formula & system & theory & remark & minimum N–O bond distance to the substrate [angstrom] & length of the longest bond from nitrogen to surface oxygen [angstrom] & height along the surface normal, measured from the adsorbate-free slab's topmost heavy atom [angstrom] \\
\hline
bare (111) surface of cubic bixbyite In2O3 & N atom (bonded to 2 O of the surface) of reacted NF3 (split into NO (with O from the slab, on O) and 3 × F (on In)), 0.56 nm⁻² coverage & r²SCAN+rVV10 & other products may be lower & 1.17 & 1.43 & 1.3 \\